Calculated properties

Q: What does r2SCAN meta-GGA give for Zr2CoNi (P21/m)?
A: The minimum distance from Co to its nearest neighbors is 2.615 Å and the longest Co bond length in the first coordination shell is 2.798 Å.

Q: What does DFT (PBEsol) give for Nb10CoRh (C2/m)?
A: The minimum distance from Co to its nearest neighbors is 2.715 Å and the longest Co bond length in the first coordination shell is 2.788 Å.